Calculated properties

orthorhombic Sr₂Si in Pnma
functional: r2SCAN
density: 3.37 g/cm³
energy above competing phases: -35 meV/atom
cohesive energy: 3.22 eV/atom

CrB-type YSi in Cmcm
functional: r2SCAN
density: 4.47 g/cm³
energy above competing phases: -77 meV/atom
cohesive energy: 5.29 eV/atom
states at Fermi level: 0.48 per eV per atom
experiment: density = 4.53 g/cm³ (X-ray)

Sr3NiRu2O9 in C2/c
functional: r2SCAN
density: 6.14 g/cm³
energy above competing phases: -49 meV/atom
cohesive energy: 5.30 eV/atom

LiZn₄N₃ in Cm
functional: r2SCAN
density: 5.87 g/cm³
energy above competing phases: 33 meV/atom
cohesive energy: 2.86 eV/atom
states at Fermi level: 0.00 per eV per atom

NaMo2O4 in P21/m
functional: r2SCAN+rVV10
density: 5.58 g/cm³
cohesive energy: 5.59 eV/atom

Sr₂MnReO₆ in I4/mmm
functional: PBE
density: 6.81 g/cm³
energy above competing phases: 38 meV/atom
cohesive energy: 5.56 eV/atom
states at Fermi level: 0.36 per eV per atom

CsY₂CuSe₄ in Cmcm
functional: r2SCAN+rVV10
density: 5.33 g/cm³
energy above competing phases: -4 meV/atom
cohesive energy: 4.81 eV/atom

UOF in P4/nmm
functional: r2SCAN
density: 9.67 g/cm³
cohesive energy: 6.63 eV/atom

LaTh₂PS₄ in Pnma
functional: r2SCAN+rVV10
density: 6.68 g/cm³
cohesive energy: 6.27 eV/atom

BaAlGe in P-6m2
functional: r2SCAN+rVV10
density: 4.67 g/cm³
energy above competing phases: -18 meV/atom
cohesive energy: 3.93 eV/atom
states at Fermi level: 0.46 per eV per atom

LiGaBr3 in P21/m
functional: r2SCAN+rVV10
density: 3.97 g/cm³
energy above competing phases: -19 meV/atom
cohesive energy: 3.05 eV/atom

TaO₂Br in Cmcm
functional: r2SCAN+rVV10
density: 7.11 g/cm³
energy above competing phases: -15 meV/atom
cohesive energy: 6.41 eV/atom